Calculated properties

Formula; Space group; Theory; Remark; Result; measured
Ta2VN3; P63/mmc, hexagonal; PET-MAD-S 1.6 (machine-learned potential); without LO-TO splitting; highest Γ-point phonon frequency 591 cm-1; -
TaB2; Pmmn, orthorhombic; DFT (PBEsol); -; bulk resistivity at room temperature 30.5 μΩ cm; TaB2 (P6/mmm): resistivity = 14 μΩ cm